Calculated properties

Q: What does r2SCAN+D4 give for AgI in P63/mmc?
A: The minimum energy spacing between the highest and second-highest valence bands near the band edge is 0.00 eV, the hole effective mass in the lightest direction is 0.65 mₑ, the hole effective mass in the heaviest direction is 12.31 mₑ and the energy separation between the highest and second-highest valence bands at the VBM k-point is 0.00 eV.